{"formula": "amorphous InGaZnO4 (cooled at 3 K/ps)", "case": "O atom (bonded to 1 Ga and 2 Zn; to 1 Ga and 3 Zn without the defect; 2.98 Å from the defect) at interstitial H (charge -1; as H on metal; nearest metals Ga at 1.6 Å, In at 2.1 Å, Zn at 2.6 Å, Zn at 3.2 Å and Zn at 3.3 Å)", "xc": "LAK on r2SCAN geometries", "remark": "such values missed their lab check; a learned potential made the glass; usually not the lowest form at this charge; includes a lasting rearrangement of the glass", "¹⁷O quadrupolar coupling constant C_Q [MHz]": 2.93}